DD-RSH-CAM run on cubic ordered InAs₀.₂₅P₀.₇₅ in P-43m, #215, Nᵢ, ordered alloy finished: distance from the N atom to its nearest neighbour, P (charge 0) = 1.62 Å